Computed values

compound  space group  case  functional  remark  result
the second transition state in the aqueous oxidation of the Ge-H bond of Ge(SiH3)F2-H (a cluster model of SiGe) by peracetic acid  -  3 further explicit waters, etchant at 1 mol/L, multistep oxidation; at this point: H-O forms, Ge-H breaks, O-O breaks and H transfer  B3LYP-D4/C-PCM  -  Ge-H distance (bond to the leaving group) 1.634 Å; magnitude of the imaginary frequency 807 cm-1
MeNH2 adsorbed on bare Rh(111)  -  1.01 intact molecules per nm²  rev-vdW-DF2  the same calculation in r2SCAN+rVV10 missed its lab check  adsorption energy (negative if bound) -1.34 eV
gaseous SiF2(OEt)  -  name: ethoxodifluorosilicon  ωB97M-V//ωB97X-D3(BJ)  -  Si 3s share of the extra electron's orbital in the relaxed anion 40 %; Si 3p share of the extra electron's orbital in the relaxed anion 36 %; F 2p share of the extra electron's orbital in the relaxed anion 13 %; root-mean-square radius of the extra electron's orbital in the relaxed anion 1.6 Å
monoclinic ZnGaInO4  P2/m, no. 10  antisite Zn on the Ga sublattice, Ga and Zn ordered in rows, charge 0, spin 1/2, about Cs symmetry, nucleus: Zn with 4 O at 1.94 to 1.98 Å, part of the defect, 2.52 Å from the atom with the most spin  DD-PBE0 on HSE06 geometries  -  quadrupole coupling eQVzz/h of ⁶⁷Zn 6.61 MHz; net spin on the atom (in its Voronoi cell) 0.009 electrons